Calculated properties

formula  space group  system  theory  remark  change in the fault energy per 1% of sites (estimated for a dilute random solution) [mJ/m²]
Cu  Fm-3m  substitutional Te on the Cu site at the (111) extrinsic stacking fault  r²SCAN  this method missed its lab check  -15.0
Ru  Fm-3m  Ag replacing Ru at the coherent twin interface with (111) twin plane  r²SCAN  this method missed its lab check; the reference site may not be converged  11.3
Ir  Fm-3m  Ca substituting for Ir at an intrinsic stacking fault (ISF) on (111)  r²SCAN  this method missed its lab check  -30.6